We ran PBE on Fe3Ni5 (Pmm2) ((001) in-plane biaxial strain of +1%) and found that its distance from Ni to its farthest first-shell neighbor is 2.566 Å and its strain component in the direction normal to (001) is -0.741 %. When orthorhombic nickel monogermanide (Pnma) (+0.8% strain applied along the [100] axis) is calculated with PBEsol, the distance from Ni to its farthest first-shell neighbor is 2.769 Å and the strain averaged over the two transverse directions is -0.280 %. We ran PBEsol on Ni5AuSn2 (Amm2) (-4.5% strain applied along the [010] axis) (remark: doubtful) and found that its distance from Ni to its farthest first-shell neighbor is 2.762 Å. We ran PBEsol on PtPd3Ni2Si3 (Amm2) (+1% strain applied along the [100] axis) and found that its distance from Ni to its farthest first-shell neighbor is 2.352 Å and its strain averaged over the two transverse directions is -0.420 %. We ran PBEsol on RuNiSi2 (P21) (-1% biaxial strain in the (001) plane) and found that its distance from Ni to its farthest first-shell neighbor is 2.854 Å and its strain component in the direction normal to (001) is 0.951 %. When Ni3Cu3Sn2 (Pmm2) ((100) in-plane biaxial strain of +3%) is calculated with r²SCAN, the distance from Ni to its farthest first-shell neighbor is 2.829 Å and the strain component in the direction normal to (100) is -2.612 %. When PtNiSi2 (Pmn21) (-1.5% uniaxial strain along [010]) is calculated with PBEsol, the distance from Ni to its farthest first-shell neighbor is 2.805 Å and the strain averaged over the two transverse directions is 0.504 %. When Ni8SiGe7 (Pm) (+2.4% biaxial strain in the (001) plane) is calculated with PBEsol, the distance from Ni to its farthest first-shell neighbor is 2.923 Å and the strain component in the direction normal to (001) is -2.747 %. We ran PBE on Ni6GaBi (Pmm2) (+1.5% biaxial strain in the (010) plane) and found that its distance from Ni to its farthest first-shell neighbor is 2.856 Å and its strain component in the direction normal to (010) is -1.485 %. When NiPt3Pd2Au2 (Fmm2) ((010) in-plane biaxial strain of +2.25%) is calculated with PBE, the distance from Ni to its farthest first-shell neighbor is 2.957 Å and the strain component in the direction normal to (010) is -2.139 %. When RuNiGe2 (Pmc21) ((001) in-plane biaxial strain of +1.2%) is calculated with r²SCAN, the distance from Ni to its farthest first-shell neighbor is 2.499 Å and the strain component in the direction normal to (001) is -0.898 %. When Fe3NiP4 (Pm) (+3% strain applied along the [100] axis) is calculated with PBEsol, the distance from Ni to its farthest first-shell neighbor is 2.724 Å and the strain averaged over the two transverse directions is -0.768 %. We ran PBEsol on FeNiBi2 (Cmmm) (-1.2% strain applied along the [100] axis) and found that its distance from Ni to its farthest first-shell neighbor is 2.796 Å and its strain averaged over the two transverse directions is 0.431 %. We ran PBEsol on orthorhombic dinickel silicide and found that its distance from Ni to its farthest first-shell neighbor is 2.678 Å. We ran PBEsol on MnCoPdNi (Pmm2) (+2.25% biaxial strain in the (100) plane) and found that its distance from Ni to its farthest first-shell neighbor is 2.749 Å and its strain component in the direction normal to (100) is -1.282 %. We ran PBE on Ni2InSb (Pmma) (-2% strain applied along the [001] axis) and found that its distance from Ni to its farthest first-shell neighbor is 2.645 Å and its strain averaged over the two transverse directions is 0.708 %.